Simulation summary

| Formula | Symmetry | Theory | Result |
|---|---|---|---|
| Nb3Hg | P4/nmm | DFT (r2SCAN) | ρ 10.55 g/cm^3; E_hull (compound itself excluded from the hull) 83 meV/atom; cohesive energy 4.86 eV atom⁻¹; N(EF) 0.64 per eV per atom |
| BiSb3Te6 | R3m | r²SCAN+rVV10 | magnetization M 0.0 μ_B/atom |